formula & space group & system & experiment & method & remark & result \\
\hline
Ga3P2As & P3m1 & - & - & DFT (PBEsol) & - & cell parameter a 3.898 Å; c-axis lattice parameter 9.535 Å \\
hexagonal CdS & - & (10$\bar{1}$0)-oriented surface, 14.6 Å thick & CdS (P63mc): electron affinity = 4.5 eV & r2SCAN meta-GGA & - & electron affinity χ 4.41 eV \\
BiSbSeTe$_2$ & - & two-dimensional crystal & - & DFT (PBE) & - & IP 5.19 eV \\
orthorhombic TiSnTe$_4$ & Imma & (110)-oriented surface, 8.5 Å thick & - & DFT (PBE) & - & mean distance to the closest neighbouring atom 2.751 Å; distance between the top and bottom atomic planes of the slab 6.912 Å; minimum nearest-neighbour distance 2.662 Å \\
orthorhombic ScVGe$_4$ & F222 & (110)-oriented surface, 6.6 Å thick & - & DFT-LDA & - & electron work function 4.59 eV \\
Y$_2$C electride & R$\bar{3}$m & (11$\bar{2}$0)-oriented surface, 7.2 Å thick & - & DFT (PBE) & - & mean density of states in a window of roughly ±0.2 eV centred on E$_F$ 0.885 states/eV per atom \\
Ni$_3$Fe & - & (111)-oriented film, thickness of about 8 Å, with substitution of the outermost Ni by Pt & - & DFT (PBEsol) & - & mean distance to the closest neighbouring atom 2.454 Å; thickness t measured between outermost atomic centres 6.410 Å; substituent–host NN distance in the slab 2.468 Å \\
orthorhombic ZrSnHf$_4$O$_{12}$ & I222 & - & - & SevenNet-l3i5 (machine-learned potential) & - & Hill shear modulus 11.46 GPa; Hill Young's modulus E$_H$ 32.39 GPa; ω$_{max}$(Γ) of the simulation cell 933.7 1/cm; alloy formation enthalpy from the C222 parent compounds ZrHf$_2$O$_6$ and SnHf$_2$O$_6$ -2.115 meV per atom; VRH Poisson's ratio 0.413; polycrystalline longitudinal elastic wave velocity v$_l$ 4.349 km s⁻¹ \\
tetragonal VMoCo$_2$Si$_2$ & P$\bar{4}$m2 & - & - & DFT (PBE) & - & mean atomic volume 13.7 Å3/atom \\
kyanite (Al$_2$SiO$_5$) & P$\bar{1}$ & neutral vacant O site (VO) (site 3 of 10), calculated in a cell of 32 atoms & undoped Al2SiO5 (kyanite, P-1): band gap = 9.4 eV (300 K, normal-incidence specular reflectance) & HSE06@PBE & - & theoretical largest E$_g$ near the Fermi energy 5.340 eV; theoretical E$_{LUMO}$ − E$_{HOMO}$ 5.340 eV \\
Si$_3$N$_4$ & - & (0001)-oriented film, thickness: approx. 7 Å & - & DFT-LDA & - & cell parameter a 7.590 Å; mean distance to the closest neighbouring atom 1.673 Å; thickness t measured between outermost atomic centres 6.354 Å \\
orthorhombic SiGe & Imm2 & P atom occupying a Ge lattice site (PGe) (next to 3 Ge and 1 Si), -1% biaxial strain in the (001) plane ({10-10} of the parent hexagonal lattice), 1 in 16 substituted & - & PET-OMAD-S (machine-learned potential) & - & substitution energy E$_{sub}$ 0.25 eV \\
LuS & P63/mmc & (10-10) surface, 15.7 Å film & - & BLYP & - & electron work function 3.35 eV \\
tetragonal Th$_2$N$_2$Se & I4/mmm & Br atom occupying a Se lattice site (BrSe), 1/5 substitution & - & DFT (PBEsol) & doubtful & M$_{tot}$ per cell 0.130 Bohr magnetons; maximum spin magnetic moment on a single atom 0.003 Bohr magnetons \\
Al2Se2ClBr & Pmm2 & Te substituting for Br, under -1.2% of biaxial strain in the (001) plane (on the ordered crystal's own axes), 1 in 4 & - & PBE+D3(BJ) & doubtful: the moment doesn't fit the electron count, so bands are partly filled on this k-mesh & theoretical largest E$_g$ near the Fermi energy 1.062 eV; theoretical E$_{LUMO}$ − E$_{HOMO}$ 0.000 eV \\
MnFeP2S6 & C2 & - & - & r2SCAN+rVV10 & - & magnetic moment per atom 0.90 μB per atom \\
monoclinic WMoO$_6$ & Pm & two-dimensional crystal, number of layers: 2 & - & rev-vdW-DF2 & doubtful & electron affinity χ 7.21 eV \\
orthorhombic PbSe & Cmcm & two-dimensional crystal, thickness 1 layer & PbSe (Fm-3m): electron affinity = 4.2 eV & PBE0@PBE & - & electron affinity χ 2.64 eV \\
triclinic Li$_4$SiGe$_3$O$_{10}$ & P1 & - & - & DFT-LDA & - & ΔE$_f$ -2.36 eV/atom \\
cristobalite-type BAsO$_4$ & - & (100)-oriented surface, 9.0 Å thick & - & PET-OMat-S (machine-learned potential) & - & surface formation energy 1.33 J/m² \\
hcp Ru & - & (10$\bar{1}$0)-oriented surface, 14.0 Å thick & work function = 4.6 eV (single crystal, (10-10) face, recommended from several methods) & DFT (PBEsol) & - & electron work function 4.92 eV \\
rhombohedral ScBi$_2$AlO$_6$ & R3 & - & - & DFT (PBEsol) & - & bulk modulus B 122 GPa \\
rhombohedral MgZnSe$_2$ & R3m & (11$\bar{2}$0)-oriented surface, 8.2 Å thick & - & DFT (PBEsol) & - & electron affinity χ 3.73 eV \\
CoNiCuAl & I-4m2 & neutral Co-on-Al antisite, 32-atom cell & - & DFT (PBEsol) & - & average outward displacement of the defect's nearest neighbors -0.032 Å; maximum host-atom displacement Δr$_{max}$ 0.062 Å \\